First-principles data

Q: What does DFT (r2SCAN) give for Hf6FeCo (space group Amm2)?
A: The d ln M/d ln V is 2.48 and the incompressibility K is 117 GPa.

Q: What does DFT (r2SCAN) give for BaAg7F12 (space group Im-3, cubic)?
A: The d ln M/d ln V is 0.11 and the incompressibility K is 78.1 GPa.

Q: What does DFT (r2SCAN) give for GdScGe2O7 (space group C2)?
A: The d ln M/d ln V is 0.01 and the incompressibility K is 124 GPa.

Task: estimate the DFT (r2SCAN) result for Ti6SnSb (space group Amm2, orthorhombic).
Answer: d ln M/d ln V 3.61 and incompressibility K 117 GPa